First-principles data

substrate-free 1L-GaSe with one adsorbed N atom | dielectric-dependent range-separated hybrid r²SCAN | stable charge state at midgap Fermi level 0.00 e | highest stable charge state 1 e | most negative stable charge state -1 e
substitutional Ni on the Pt site adjacent to a Se vacancy in freestanding single-layer 1T-PtSe2 | HSE06 | stable charge state at midgap Fermi level 0.00 e | highest stable charge state 1 e | most negative stable charge state -1 e
Nb adatom on free-standing monolayer 2H-WSe2 | r²SCAN+rVV10 | stable charge state at midgap Fermi level 0.00 e
Si2ON2 (Cmc21), interstitial Ar, with the pure elements as reservoirs | HSE06 (remark: a lower state may be missing; not checked against measurements) | most stable charge state with the Fermi level at midgap 0.00 e
isolated Ni adatom on 2% biaxially compressed free-standing monolayer 2H-MoS2 | rev-vdW-DF2 | stable charge state at midgap Fermi level 0.00 e
two N atoms substituting for neighbouring Te atoms in the same atomic plane of free-standing monolayer 2H-MoTe2 | rev-vdW-DF2 | stable charge state at midgap Fermi level 0.00 e
In_S point defect in suspended monolayer 1T-SnS2 | HSE06 (remark: a further charge may be stable) | stable charge state at midgap Fermi level 1 e | highest stable charge state 1 e | most negative stable charge state -1 e
an adatom of Ni on the Se face on free-standing monolayer MoSSe (Janus 2H) | r²SCAN+rVV10 | stable charge state at midgap Fermi level 0.00 e